SiTe in Cmc21 was studied in r2SCAN + spin-orbit coupling (remark: The undoped crystal's own electrons and holes change the coefficient by 10 μV/K or more up to 10¹⁸ per cm³ at 600 K and up to 10¹⁹ at 900 K, and the second set's often at heavier doping and lower temperature too. Those values, of which some even have their sign reversed, hang on the gap, and on giving electrons and holes the same relaxation time. r2SCAN usually makes a gap too narrow. HSE06 gives these bands a gap of 0.91 eV), where its intrinsic S$_{aa}$(300 K) equals -784 μV/K, its intrinsic S$_{aa}$(600 K) equals -406 μV/K, its intrinsic S$_{aa}$(900 K) equals -282 μV/K, its b-axis Seebeck coefficient α$_b$ (undoped, T = 300 K) equals -487 μV/K, its b-axis Seebeck coefficient α$_b$ (undoped, T = 600 K) equals -246 μV/K and its b-axis Seebeck coefficient α$_b$ (undoped, T = 900 K) equals -152 μV/K.
LaCuO$_3$ in #57 was studied in DFT (r2SCAN) (remark: without LO-TO splitting), where its highest-frequency Γ mode without LO–TO splitting equals 675 cm^-1.